{"compound": "monoclinic P21/c ZrO₂ co-doped with Mg (3.12%) and Mo (3.12%) on the cation sublattice", "system": "0 GPa, Zr₃₀MgMoO₆₄ quasirandom supercell, single configuration", "method": "r²SCAN", "ε_r^S (static, mean)": 20.8, "smallest principal static relative permittivity, strain-clamped": 16.8, "intermediate principal static dielectric constant at constant strain": 21.8, "highest principal component of the static clamped-strain permittivity": 23.7}
{"compound": "strontium-doped ZrO₂ in the polar Pca2_1 phase, Sr on 3.12% of cation sites with compensating V_O on 1.56% of O sites", "system": "(111) film, equibiaxial strain +1%, one SQS realization, cell contents Zr₃₁SrO₆₃", "method": "r²SCAN", "remark": "not checked against measurements", "ε_r^S (static, mean)": 27.2, "ε_zz^S (static, z along the film normal)": 26.9, "mean high-frequency relative permittivity": 4.96, "static dielectric constant along the long a axis at fixed strain": 22.8, "clamped static relative permittivity along b": 28.8, "static dielectric tensor component ε_33 at fixed strain, with 3 along the polar axis c": 30.0}
{"compound": "polar orthorhombic (Pca21) ZrO2 with Ge on 9.38% of the cation sites", "system": "stress-free, one quasi-random Zr29Ge3O64 cell", "method": "GGA-PBEsol", "ε_r^S (static, mean)": 30.7, "static dielectric constant along the long a axis at fixed strain": 21.6, "clamped static relative permittivity along b": 33.7, "static dielectric tensor component ε_33 at fixed strain, with 3 along the polar axis c": 36.9}
{"compound": "monoclinic P21/c HfO₂ with 6.25% cation-site Nd doping and 1.56% of O sites vacant for charge compensation", "system": "ε_xx = ε_yy = +2% referred to the polar phase's (001) plane, this phase's own lowest-energy orientation, one SQS realization, Hf₃₀Nd₂O₆₃", "method": "r2SCAN+rVV10", "remark": "not checked against measurements", "ε_r^S (static, mean)": 17.8, "strain-clamped static permittivity along the film normal, with both the long axis and the twofold axis in the plane of the film": 20.3, "mean high-frequency relative permittivity": 4.53, "smallest principal static relative permittivity, strain-clamped": 15.1, "intermediate principal static dielectric constant at constant strain": 18.1, "highest principal component of the static clamped-strain permittivity": 20.3}